First-principles data

## magnesium titanate, two-dimensional crystal
DFT (PBEsol) results
E_vac − E_CBM: 1.65 eV